crystal  space group  theory  maximum local spin moment [Bohr magnetons]
Eu2Zn5Al intermetallic  Cmcm, #63  PBE+U  6.760